First-principles data

gaseous RuCpH(CO)2⁺, doublet, cation of: dicarbonyl(cyclopentadienyl)hydridoruthenium / ωB97X-D3(BJ) / minimum Ru–C distance between central atom and ligand 1.949 Å / longest center-to-ligand Ru–C distance 2.231 Å / Ru–H interatomic distance (central atom to ligand) 1.570 Å / ∠C–Ru–C 99 ° / angle at Ru between C and the center of the Cp ring 131 ° / carbon–ruthenium–hydrogen angle 80 °
gaseous RuCp(dmpd), dmpd: 2,4-dimethylpentadienyl / PBE0-D3(BJ) / min. d(Ru-C) (central atom–ligand) 2.146 Å / d_max(Ru-C), center to ligand 2.238 Å / IAO charge on the central Ru 0.66 e / net Bader charge on the Ru center 0.68 e